Computed values

r2SCAN+rVV10 run on a free-standing (001) film of 6 cation layers cut from monoclinic (P21/c) HfO2, 2×1 cell, bare, doped with 2 Sm for Hf and 1 O vacancy per 53 Å² cell, dopants in the middle layers (remark: not checked against measurements; the doped film is only metastable) finished: mean effective co-ordination number of samarium = 6.4, mean Sm bond distance = 2.327 Å, average Bader charge on the samarium atoms = 2.15 e, Sm–Sm nearest-neighbour separation = 6.00 Å, min. V_O–Sm spacing = 1.95 Å, average change in the vectors between bonded atoms far from any dopant = 0.10 Å